{"compound": "Ba5Sb2OTe", "space_group": "P4/mmm", "method": "PBEsol", "Hill shear modulus [GPa]": 19.78, "E_VRH [GPa]": 50.09, "elastic stiffness constant C11 [GPa]": 70.82, "elastic stiffness constant C12 [GPa]": 21.42, "elastic stiffness constant C13 [GPa]": 18.45}
{"compound": "CoMnS3", "space_group": "P21/m", "method": "PET-OMat-S (machine-learned potential)", "Hill shear modulus [GPa]": 45.06, "E_VRH [GPa]": 109.2, "isotropic Poisson ratio (VRH)": 0.212, "polycrystalline P-wave velocity [km/s]": 5.238, "isotropic aggregate VS [km/s]": 3.168, "θD^el [K]": 417.8}